Rb3Ag3As2(0001) in R-3m was studied in HSE06, with the vacuum from r²SCAN+rVV10, where its ionisation energy by HSE06 at the most stable face equals 2.73 eV and its electron affinity by HSE06 equals 0.84 eV. Within HSE06, with the vacuum from r²SCAN+rVV10, Ga2Te2Se(130) in Imm2 is found to have an ionisation energy by HSE06 at the most stable face of 6.21 eV and an electron affinity by HSE06 of 4.47 eV. The (010) surface of KBiO2 in C2/c was studied in HSE06, with the vacuum from r²SCAN+rVV10, where its ionisation energy by HSE06 at the most stable face equals 4.27 eV and its electron affinity by HSE06 equals 1.66 eV. LiNpO4(100) in P2_1/c was studied in HSE06, with the vacuum from r²SCAN+rVV10, where its ionisation energy by HSE06 at the most stable face equals 6.53 eV and its electron affinity by HSE06 equals 3.36 eV. defect chalcopyrite mercury gallium selenide(100) in I-4 was studied in HSE06, with the vacuum from r²SCAN+rVV10, where its ionisation energy by HSE06 at the most stable face equals 6.66 eV and its electron affinity by HSE06 equals 4.70 eV. Within HSE06, with the vacuum from r²SCAN+rVV10, defect chalcopyrite HgAl2Se4(100) in I-4 is found to have an ionisation energy by HSE06 at the most stable face of 7.16 eV and an electron affinity by HSE06 of 4.71 eV. NaAs4O6I(0001) in P6/mmm was studied in HSE06, with the vacuum from r²SCAN+rVV10, where its ionisation energy by HSE06 at the most stable face equals 6.40 eV and its electron affinity by HSE06 equals 2.79 eV. defect chalcopyrite magnesium gallium selenide(100) was studied in HSE06, with the vacuum from r²SCAN+rVV10, where its ionisation energy by HSE06 at the most stable face equals 7.28 eV and its electron affinity by HSE06 equals 4.31 eV. The (100) surface of MgIn2Se4 in I-4 was studied in HSE06, with the vacuum from r²SCAN+rVV10, where its ionisation energy by HSE06 at the most stable face equals 7.22 eV and its electron affinity by HSE06 equals 4.92 eV.